{"compound": "CoNi₄Cu", "space_group": "#123", "method": "r2SCAN", "remark": "metallic, and in good metals electrons carry most of the heat", "bulk-to-shear modulus ratio": 2.36, "longitudinal sound velocity [km/s]": 5.97, "transverse sound velocity [km/s]": 3.11, "average sound velocity [km/s]": 3.48, "θ_Debye [K]": 470, "minimum phonon thermal conductivity [W m-1 K-1]": 1.4}
{"compound": "C₃₀H₁₈F₁₂N₆P₂RhS₆", "space_group": "#12", "method": "r2SCAN+rVV10", "average net Bader charge per Rh atom [e]": 1.05, "average net Bader charge per C atom [e]": 0.16, "average net Bader charge per P atom [e]": 4.00, "average net Bader charge per N atom [e]": -1.26, "average net Bader charge per H atom [e]": 0.12, "average net Bader charge per S atom [e]": 0.26}
{"compound": "Pu₂O₂Te", "space_group": "#139", "method": "r2SCAN", "N(E_F) with SOC [per eV per atom]": 0.44}
{"compound": "TaMo₆", "space_group": "#12", "method": "r2SCAN", "hyperbolic window width [eV]": 0.00, "average interband dielectric loss factor ε″ over the 800–2500 nm band": 29}
{"compound": "Rb₂MgPu₂Se₆", "space_group": "#12", "method": "r2SCAN+rVV10 shifted to the HSE06 gap", "zero-frequency electronic refractive index": 2.48, "optical permittivity ε_opt": 6.14, "589 nm refractive index": 2.56, "birefringence Δn at long wavelengths": 0.507, "Δn at 589 nm": 0.452, "direct optical absorption onset E_onset at 1 μm⁻¹ [eV]": 1.52}
{"compound": "InBi4", "space_group": "C2/m", "method": "r2SCAN+rVV10", "second-order elastic constant C11 [GPa]": 83.7, "second-order elastic constant C12 [GPa]": 11.8, "second-order elastic constant C13 [GPa]": 22.8, "second-order elastic constant C22 [GPa]": 38.6, "second-order elastic constant C23 [GPa]": 44.8, "second-order elastic constant C33 [GPa]": 58.0}
{"compound": "Sr₂TmReO₆", "space_group": "#225", "method": "HSE06", "remark": "4f levels left out", "calculated E_g (direct) [eV]": 1.31}
{"compound": "CaAuGaAl", "space_group": "#36", "method": "r2SCAN", "volume [Å^3/atom]": 19.7}